Computed values

Crystal  Symmetry  Case  Theory  Remark  Result  lab value
trigonal Mg$_2$In$_2$Te$_5$  P$\bar{3}$m1  300 K  r2SCAN+rVV10  -  upper cut-off frequency enclosing 50% of the integrated spectral thermal conductivity κ(ω) for 100 nm grains 42 cm-1; upper cut-off frequency enclosing 90% of the integrated spectral thermal conductivity κ(ω) for 100 nm grains 70 cm-1  -
tetragonal Ba$_2$Bi$_2$O$_5$  P4/mmm  -  DFT-r2SCAN  has imaginary modes; may be too low, without LO-TO splitting  phonon cut-off frequency ν$_{max}$ 651 cm-1  -
cubic Zr$_3$SnO$_8$  P$\bar{4}$3m  inner-shell 3d electrons of Sn atoms, reference: white tin, in space group 141  DFT-r2SCAN  -  binding energy with respect to the top of the valence band 484.20 eV; BE shift -0.70 eV; initial-state BE shift -2.37 eV; core-hole screening contribution to the binding energy shift 1.67 eV  -
orthorhombic Ag$_2$SnTe$_3$  Cmc2$_1$  300 K  r2SCAN+rVV10  -  lattice thermal conductivity κ$_L$ of an individual 100 nm crystallite along the a axis 0.48 W/m·K; κ$_L$ along b in a single 100 nm grain 0.44 W/m·K; κ$_L$ ∥ c (within one 100 nm grain) 0.53 W/m·K  -
tetragonal W$_5$Ge$_3$  I4/mcm  300 K  DFT-r2SCAN  metallic, and in good metals electrons carry most of the heat; the lattice part leaves out scattering by electrons, so may be too high  κ$_L$ 4.4 W/m·K; isotopically pure κ$_{ph}$ 4.7 W/m·K; κ$_{lat}$ (grain size 100 nm) 3.3 W/m·K; phonon thermal diffusivity 1.7 mm²/s; isochoric volumetric heat capacity 2.59 MJ/(m³ K); C$_v$-weighted anharmonic phonon linewidth as % of frequency 1.5  -
tetragonal MgZrN$_2$  I4$_1$/amd  600 K  DFT-r2SCAN  -  phonon frequency below which 50% of the heat is carried 79 cm-1; phonon frequency below which 90% of the heat is carried 364 cm-1  -
monoclinic BaAsS$_3$  P2$_1$/c  electrons in the conduction band  r2SCAN + SOC  -  thermopower S with 1e+18 carriers/cm³ at 300 K -694 uV/K; thermopower S with 1e+19 carriers/cm³ at 300 K -496 uV/K; thermopower S with 1e+20 carriers/cm³ at 300 K -299 uV/K; thermopower S with 1e+21 carriers/cm³ at 300 K -112 uV/K  -
tetragonal Zr$_2$Pd$_2$CuAgIn$_2$  P$\bar{4}$m2  -  DFT-r2SCAN  -  ρ(300 K) 34.0 μΩ·cm  -
monoclinic Cd$_5$(BO$_3$)$_3$Cl  Cm  -  DFT-r2SCAN  -  stiffness matrix element C$_{46}$ 4.8 GPa  -
NaLa2OsO6  P21/c  -  DFT-r2SCAN  -  shortest Os–O distance 1.97 Å; shortest Na–O distance 2.27 Å; shortest La–O distance 2.39 Å  -
hematite (Fe$_2$O$_3$)  -  300 K  r2SCAN+U  -  phonon thermal conductivity along the a axis 14 W/m·K; κ$_L$ along b 14 W/m·K; c-axis lattice thermal conductivity 15 W/m·K  thermal conductivity 14.7 W/(m K) (hematite, in the basal plane, 298 K), thermal conductivity 12.1 W/(m K) (haematite, single crystal, along c, 298 K)
Ba3LaYS6  R-3c  -  r2SCAN+rVV10  -  vibrational contribution to the free energy at 50 K 29 meV per atom; vibrational contribution to the free energy at 100 K 24 meV per atom; vibrational contribution to the free energy at 200 K 3 meV per atom; vibrational contribution to the free energy at 298 K -28 meV per atom; vibrational contribution to the free energy at 600 K -169 meV per atom; vibrational contribution to the free energy at 1000 K -415 meV per atom  -
trigonal Y$_9$In$_3$N$_2$  P$\bar{3}$m1  -  DFT-r2SCAN  -  per-axis rms displacement of Y atoms from equilibrium at 298 K 0.090 Å; per-axis rms displacement of In atoms from equilibrium at 298 K 0.090 Å; per-axis rms displacement of N atoms from equilibrium at 298 K 0.083 Å  -
tetragonal NiSi$_3$P$_4$  I$\bar{4}$2m  valence-band holes  r2SCAN + SOC  The undoped crystal's own electrons and holes change the coefficient by 10 μV/K or more up to 10¹⁹ per cm³ at 600 K and up to 10²⁰ at 900 K, and the second set's often at heavier doping and lower temperature too. Those values hang on the gap, and on giving electrons and holes the same relaxation time. r2SCAN usually makes a gap too narrow. HSE06 gives these bands a gap of 0.90 eV  thermopower S with 1e+18 carriers/cm³ at 300 K 497 uV/K; thermopower S with 1e+19 carriers/cm³ at 300 K 303 uV/K; thermopower S with 1e+20 carriers/cm³ at 300 K 141 uV/K; thermopower S with 1e+21 carriers/cm³ at 300 K 68 uV/K  -
monoclinic La$_4$RhO$_7$  C2/m  -  PBEsol+U  -  vibrational frequency with the highest IR intensity 270 cm-1; intensity of the strongest IR band 2243 km/mol; total intensity of the IR-active modes 11978 km/mol; frequency of the highest polar LO mode 654 cm-1  -
CaNbO4  P-1  -  DFT-r2SCAN  -  phonon cut-off frequency ν$_{max}$ 968 cm-1; average phonon frequency ⟨ω⟩ 372 cm-1; Θ$_D$ from the first moment of the phonon DOS 714 K; largest gap in the phonon spectrum 91 cm-1; zero-point vibrational energy (ZPVE) 69.2 meV per atom; c$_V$(298 K) 0.572 J/g·K  -
orthorhombic SnF$_2$  -  -  DFT-r2SCAN  signs depend on the cell's orientation  electronic contribution to the Pockels coefficient r$_{41}$ -0.08 pm/V; electronic contribution to the Pockels coefficient r$_{63}$ -0.08 pm/V; electronic contribution to the Pockels coefficient r$_{52}$ -0.08 pm/V  -
alpha-As2Te3  C2/m  -  r2SCAN + SOC  The undoped crystal's own electrons and holes change the coefficient by 10 μV/K or more up to 10¹⁹ per cm³ at 600 K and up to 10²⁰ at 900 K, and the second set's often at heavier doping and lower temperature too. Those values, of which some even have their sign reversed, hang on the gap, and on giving electrons and holes the same relaxation time. r2SCAN usually makes a gap too narrow. HSE06 gives these bands a gap of 0.58 eV  S (undoped, highest-σ direction, 300 K) -244 uV/K; S (undoped, highest-σ direction, 600 K) -155 uV/K; S (undoped, highest-σ direction, 900 K) -130 uV/K; Seebeck coefficient S of the undoped material at 300 K along the axis of second-highest conductivity 258 uV/K; Seebeck coefficient S of the undoped material at 600 K along the axis of second-highest conductivity 35 uV/K; Seebeck coefficient S of the undoped material at 900 K along the axis of second-highest conductivity -92 uV/K  -
orthorhombic Sr$_2$ZnAsP  Cmc2$_1$  600 K  r2SCAN+rVV10  -  upper cut-off frequency enclosing 50% of the integrated spectral thermal conductivity κ(ω) for 100 nm grains 49 cm-1; upper cut-off frequency enclosing 90% of the integrated spectral thermal conductivity κ(ω) for 100 nm grains 139 cm-1  -
tr6-CaSi$_2$  -  -  r2SCAN + SOC  The undoped crystal's own electrons and holes change the coefficient by 10 μV/K or more up to 10²¹ per cm³ at 300 K, up to 10²¹ at 600 K and up to 10²¹ at 900 K, and the second set's often at heavier doping and lower temperature too. Those values, of which some even have their sign reversed, hang on the overlap, and on giving electrons and holes the same relaxation time. r2SCAN can close a real gap. HSE06 gives these bands no gap  intrinsic carrier conc. (T = 300 K) 1e+21 per cm³; intrinsic carrier conc. (T = 600 K) 1e+21 per cm³; intrinsic carrier conc. (T = 900 K) 1.1e+21 per cm³  -
MgAu2O4  I41/a  electrons  r2SCAN + SOC  -  thermopower S with 1e+18 carriers/cm³ at 900 K -800 uV/K; thermopower S with 1e+19 carriers/cm³ at 900 K -604 uV/K; thermopower S with 1e+20 carriers/cm³ at 900 K -406 uV/K; thermopower S with 1e+21 carriers/cm³ at 900 K -207 uV/K  -
ScInO3  P63/mmc  at 600 K  DFT-r2SCAN  -  phonon thermal conductivity along the a axis 6.7 W/m·K; κ$_L$ along b 6.7 W/m·K; c-axis lattice thermal conductivity 5.2 W/m·K  -
Li2SeO4·H2O  P21  -  DFT-r2SCAN  -  refractive index with the optical electric field at polar angle 57° from the z-axis and azimuthal angle 0° from the x-axis 1.511; refractive index with the optical electric field at polar angle 33° from the z-axis and azimuthal angle 180° from the x-axis 1.529; refractive index for light polarized along the b axis 1.548  -
monoclinic MgInF$_5$  C2/c  -  DFT-r2SCAN  -  position of the strongest Raman peak 568 cm-1; area percentage of the strongest Raman peak 36; scattering efficiency of the strongest Raman-active phonon 14 ×10⁻⁹ per cm per sr; summed Raman efficiency ΣS_i (all peaks) 38 ×10⁻⁹ per cm per sr; orientationally averaged clamped-ion permittivity 2.11  -